Simulation summary

AlB3N4 (Imm2) by GFN1-xTB (tight binding) (remark: doubtful: it relaxed to a cell whose proportions differ from the given one's by over 8%) => lowest q = 0 optical phonon frequency ν_opt (minus sign if imaginary) -324.6 1/cm
WSiC2 (P63mc), on the lattice of TiSiC2 by DFT (PBE) => mean NN distance 1.936 Å, mean distance between the tungsten site and the 4 closest atoms 2.044 Å